Computed values

An In atom (bonded to 6 O; 3.33 Å from the defect) at interstitial H (charge +1; as a hydroxyl; nearest metals In at 2.4 Å, In at 2.4 Å, In at 2.8 Å, In at 2.9 Å and In at 3.3 Å) in In2O3 (amorphous) was studied in HSE06 on r2SCAN geometries (remark: such values missed their lab check, which had only other elements; a learned potential made the glass), where its ¹¹⁵In C_Q equals 194 MHz.